DFT results

r2SCAN gives the (11-20) rhombohedral WNb2TaC4 surface [R3m] (6.3 Å film) a computed Eg of 0.0 eV. HSE06 predicts that the (11-20) trigonal PtSrPoO6 surface [P312] (8.1 Å film) has a computed Eg of 1.3 eV. HSE06 gives the (100) monoclinic Eu2CN2Cl2 surface [C2/m] (14.2 Å film) a computed Eg of 1.7 eV. HSE06 gives the (11-20) hexagonal LuCsTe2 surface [P6_3/mmc] (4.4 Å film) a computed Eg of 3.0 eV. HISS predicts that the (100) tetragonal Zn4RuSc2 surface [P4/nmm] (13.4 Å film) has a computed Eg of 0.0 eV. PBEsol predicts that the (100) tetragonal AlGaPd surface [I4mm] (6.7 Å film) has a computed Eg of 0.0 eV. r2SCAN+rVV10 predicts that the (100) surface of CaPdAuGa2 [P4/nmm] (8.4 Å film) has a computed Eg of 0.0 eV. PBEsol predicts that monoclinic Zn3MgCd2O6 [Cm] has a computed Eg of 0.5 eV.